DFT results

LaBiO2Br2 (#99) was studied in r²SCAN with spin–orbit coupling, where its spin-splitting energy ΔE (VB) equals 30 meV, its α (VB spin splitting) equals 0.24 eV Å, its conduction-band spin splitting equals 60 meV and its spin-splitting parameter α of the conduction band equals 0.93 eV Å. Within r²SCAN with spin–orbit coupling, CaB9N (#166) is found to have a spin-splitting energy ΔE (VB) of 0.00 meV, an α (VB spin splitting) of 0.00 eV Å, a conduction-band spin splitting of 0.00 meV and a spin-splitting parameter α of the conduction band of 0.00 eV Å. Within r²SCAN with spin–orbit coupling, CsK2InO3 (#12) is found to have a spin-splitting energy ΔE (VB) of 0.00 meV, an α (VB spin splitting) of 0.00 eV Å, a conduction-band spin splitting of 0.00 meV and a spin-splitting parameter α of the conduction band of 0.00 eV Å. Ca2Zn(PO4)2·2H2O (P-1) was studied in r²SCAN with spin–orbit coupling, where its spin-splitting energy ΔE (VB) equals 0.00 meV, its α (VB spin splitting) equals 0.00 eV Å, its conduction-band spin splitting equals 0.00 meV and its spin-splitting parameter α of the conduction band equals 0.00 eV Å. C17H9F4N (#2) was studied in r²SCAN with spin–orbit coupling, where its spin-splitting energy ΔE (VB) equals 0.00 meV, its α (VB spin splitting) equals 0.00 eV Å, its conduction-band spin splitting equals 0.00 meV and its spin-splitting parameter α of the conduction band equals 0.00 eV Å. orthorhombic AgInS2 was studied in r²SCAN with spin–orbit coupling, where its spin-splitting energy ΔE (VB) equals 2 meV, its α (VB spin splitting) equals 0.07 eV Å and its conduction-band spin splitting equals 0.00 meV. Within r²SCAN with spin–orbit coupling, Cs3NbF8 (P63mc) is found to have a spin-splitting energy ΔE (VB) of 0.00 meV and a conduction-band spin splitting of 0.00 meV. Within r²SCAN with spin–orbit coupling, BaSn2S3 (#6) is found to have a spin-splitting energy ΔE (VB) of 6 meV, an α (VB spin splitting) of 0.29 eV Å, a conduction-band spin splitting of 21 meV and a spin-splitting parameter α of the conduction band of 0.50 eV Å. Within r²SCAN with spin–orbit coupling, Sr6Si2NH (#14) is found to have a spin-splitting energy ΔE (VB) of 0.00 meV, an α (VB spin splitting) of 0.00 eV Å, a conduction-band spin splitting of 0.00 meV and a spin-splitting parameter α of the conduction band of 0.00 eV Å. Within r²SCAN with spin–orbit coupling, WMo3Te2Se6 (#187) is found to have a spin-splitting energy ΔE (VB) of 80 meV, an α (VB spin splitting) of 0.80 eV Å and a conduction-band spin splitting of 19 meV. Within r²SCAN with spin–orbit coupling, Na2CdPd2O6 (#12) is found to have a spin-splitting energy ΔE (VB) of 0.00 meV, an α (VB spin splitting) of 0.00 eV Å, a conduction-band spin splitting of 0.00 meV and a spin-splitting parameter α of the conduction band of 0.00 eV Å. Within r²SCAN with spin–orbit coupling, Na2Ga3Sb3 (Pnma) is found to have a spin-splitting energy ΔE (VB) of 0.00 meV, an α (VB spin splitting) of 0.00 eV Å, a conduction-band spin splitting of 0.00 meV and a spin-splitting parameter α of the conduction band of 0.00 eV Å.